Crystal	Symmetry	System	Method	Surface energy [J m⁻²]
LuSb15Br48	Cm	(021) surface	r2SCAN+rVV10	0.19